First-principles data

Formula	Space group	System	Method	Remark	Result
α-VIr	Cmmm	-	DFT (PBEsol)	-	density of states within about 0.2 eV of the Fermi energy 0.669 states/eV per atom; average electron speed at the Fermi level 2.810 10⁵ m/s; isotropically averaged Drude plasma energy 3.682 eV; directionally averaged resistivity–mean free path product 13.36 10⁻¹⁶ Ω m²
Cu3AsS4	P-43m	+1% biaxial strain in the (111) plane	DFT (PBEsol)	-	density of states within about 0.2 eV of the Fermi energy 0.331 states/eV per atom; energy relative to the unstrained structure 1.506 meV per atom; average in-plane stress (σxx + σyy)/2 (tensile > 0) 1.355 GPa
Bi4As2Se3	P-3m1	-3% uniaxial strain along [1-100], other dimensions held	DFT (LDA)	-	calculated minimum direct band gap 0.256 eV
Ba2ZrSnO6	Fm-3m	at 4 GPa	PET-MAD-S 1.6+D3(BJ) (machine-learned potential)	-	V/N 14 Å3/atom
PtCo2Al	I-4m2	-	MACE-MPA-0 (machine-learned potential)	-	G_VRH 70.75 GPa; isotropic Young's modulus in the Voigt–Reuss–Hill (VRH) scheme 189.6 GPa; stiffness matrix element C11 255.7 GPa; stiffness matrix element C12 154.6 GPa; stiffness matrix element C13 177.6 GPa; stiffness matrix element C33 251.1 GPa
TiCoS2	P-31m	-	PET-OMat-S (machine-learned potential)	-	incompressibility 102 GPa
delafossite PdCoO2	-	+1.2% biaxial strain in the (0001) plane	DFT (r2SCAN)	-	(0001) out-of-plane strain -0.555 %
Sn2TiSe4Te2	C2/m	-	rVV10	-	V/N 29 Å3/atom
In2Al3N2Sb3	R3m	-	DFT (r2SCAN)	-	wavenumber of the lowest-lying optical phonon at the Brillouin zone centre (negative if imaginary) -105.2 cm-1
LiCuH	P4/mmm	-	DFT (PBEsol)	-	E_form 0.0 eV atom⁻¹
K2HfWO6	Fm-3m	-	DFT (r2SCAN)	doubtful	direction-averaged hole mass mh (harmonic mean) 1.585 m0
ZrPtGe	F-43m	-	DFT (r2SCAN)	-	E_form -1.1 eV atom⁻¹
Cs2RbBr3	P-3m1	-	MACE-MPA-0 (machine-learned potential)	-	wavenumber of the lowest-lying optical phonon at the Brillouin zone centre (negative if imaginary) 35.44 cm-1
LaAu2Cd2	I4/mmm	-	WC	-	V/N 23 Å3/atom
TaHfWMo	P4mm	on the lattice of TaNbWMo	DFT (r2SCAN)	-	phonon-limited basal-plane resistivity at 300 K 12.60 μΩ·cm; phonon-limited resistivity along the c axis at 300 K 13.40 μΩ·cm; EPC constant λ 0.747; electron mean free path λ (300 K) 4.806 nm
CaSnSSe	Pmm2	-	DFT (LDA)	-	incompressibility 55 GPa